Simulation summary

Task: estimate the HISS result for an O vacancy with added N near the Al2O3/Al0.25Ga0.75N(0001) interface (Ga-face (0001) Al0.25Ga0.75N/a-Al2O3 interface 1, 0.8 Å into the Al2O3) (remark: one site in one model; the same calculation in HSE06 missed its lab check).
Answer: E_t − E_v (+2/+1), Al0.25Ga0.75N 1.02 eV, E_t − E_v (+1/0), Al0.25Ga0.75N 1.61 eV and E_t − E_v (0/-1), Al0.25Ga0.75N 3.00 eV

Task: estimate the TASK result for an O vacancy near the interface of SiO2 on the polar faces of Al0.25Ga0.75N (1.4 Å into the amorphous SiO2 from interface 2, the N face, (000-1), of Al0.25Ga0.75N against SiO2, at a site bonded to 2 Si) (remark: one site in one model; not converged with the cell's size; the same calculation in HSE06 missed its lab check).
Answer: E_t − E_v (+2/0), Al0.25Ga0.75N 1.67 eV

Q: What does TASK give for an N vacancy near the interface of Si3N4 on the polar faces of Al0.25Ga0.75N (5.5 Å into the amorphous Si3N4 from interface 1, the metal face, (0001), of Al0.25Ga0.75N against Si3N4, at a site bonded to 3 Si) (remark: one site in one model; the defect moves or rebonds away from this site; the same calculation in HSE06 missed its lab check)?
A: The E_t − E_v (+1/-1), Al0.25Ga0.75N is 2.22 eV.